First-principles data

* Ni on Si's site near the interface of pseudomorphic Si0.75Ge0.25 on Si(001), 1.9 Å into the Si from interface 1, at a site bonded to 4 Si: TASK (remark: one site in one model; one charge is only metastable) thermodynamic charge-state transition energy (+2/+1) from the valence band top of Si0.75Ge0.25 -0.33 eV, thermodynamic charge-state transition energy (+1/0) from the valence band top of Si0.75Ge0.25 -0.19 eV
* reaction NiCl2(g) + 3 SiH2I2(g) → NiSi(s) + 1/2 SiCl4(g) + 3/2 SiI4(g) + 3 H2(g): RPBE//rev-vdW-DF2 (remark: this method missed its lab check, putting depositions too far uphill) electronic contribution to the reaction energy -3.08 eV, ΔrG at 200 °C, pi = 1 bar for every gas -3.07 eV, ΔrG at 300 °C, pi = 1 bar for every gas -3.05 eV, ΔrG at 400 °C, pi = 1 bar for every gas -3.04 eV
* hydroxylated wurtzite ZnO(0001), with 5.6 bridging OH per nm², surface Zn atom (bonded to 3 O, and to C of the adsorbate; 1.2 Å below the adsorbate-free surface's top heavy atom) beside intact adsorbed acetylacetone (enol), coverage 0.92 per nm²: PBEsol ΔSCF on r2SCAN+rVV10 geometries (remark: the slab has an unscreened polarization field; the slab's own field lowers the top's lines by roughly 0.2 eV against the substrate's; at best metastable, as a reacted form is lower; a bond of the surface opens) ΔBE(Zn 2p3/2) vs. the substrate peak 0.26 eV
* dissociation of adsorbed CCHC to adsorbed CHC and C on the Rh(211) surface with atomic oxygen preadsorbed at a coverage of 19.7 nm⁻², lateral cell area: 1.07 nm²: RPBE//rev-vdW-DF2 (remark: the surface itself rearranges; the layer rearranges into a higher form than its reference, and a lower one may exist; may include a further rebuilding of the surface) activation energy from the adsorbed reactant 2.14 eV